Computed values

rVV10 run on Al1 Cl1 O1 (Pca21), freestanding sheet, layer number N = 1 finished: electron effective mass m* = 0.50 m₀
LDA run on Zr5Sb3 (P63/mcm), neutral Zr interstitial, 32-atom cell, Zr-rich (remark: doubtful: it includes the strain energy of another functional's geometry) finished: formation enthalpy = 0.47 eV
TASK run on H6 Pt1 Sr2 (Cmce), (110) face, t_film = 7.7 Å finished: electron affinity χ = 0.81 eV
PBEsol run on Br1 K3 O1 (P4/mbm), neutral V_K (10-fold site), supercell size: 30 atoms finished: net magnetic moment of the simulation cell (spin only) = 1 μB, largest single-site spin moment (m_max) = 0.237 μB
HSE06 run on Al2AsSb (I-42d), Ga substituting for Al, 12.5% Ga finished: calculated largest spacing between adjacent energy levels near the Fermi level = 1.815 eV, calculated HOMO-LUMO gap = 1.815 eV
r²SCAN run on Fe1 Ir3 (P4/mmm) finished: density of states within about 0.4 eV of the Fermi energy = 0.920 states/eV per atom, largest single-site spin moment (m_max) = 3.211 μB
r²SCAN run on spinel Mg2VO4, Mo_V, 1 out of 4 finished: density of states within about 0.4 eV of the Fermi energy = 0.239 states/eV per atom, spin polarization near the Fermi level = 99.98 %, net magnetic moment of the simulation cell (spin only) = 5 μB, largest single-site spin moment (m_max) = 1.102 μB
HISS run on Co2 Ti2 Y1 (I4/mmm), (100) face, t_film = 8.2 Å (remark: doubtful: it includes the strain energy of another functional's geometry) finished: E_surf = 1.83 J m⁻²